Compound, Symmetry, Case, Theory, Cell volume per atom [Å³/atom]
IrPdHf2, No. 225, -, r²SCAN, 17.7
Ga2TeS, No. 186, 3 GPa, DFT-LDA, 23.0